- Ca₂AuAs [Fm-3m], ε_biax = +3% in the (110) plane: GGA-PBEsol (remark: without LO-TO splitting) ω_max(Γ) 196 cm^-1
- WMo2N3 [P63/mmc]: GGA-PBEsol atomic volume 10 Å^3/atom
- Sn2PtS6 [P-3m1]: r2SCAN+rVV10 theoretical band gap Eg 0.8 eV
- ordered Hf₀.₅Zr₀.₅O₂ [P-4m2], ε_biax = -1.5% in the (100) plane: MACE-MPA-0 (machine-learned potential) energy relative to the unstrained structure 4.050 meV/atom, ⟨σ∥⟩ (tension positive) -3.852 GPa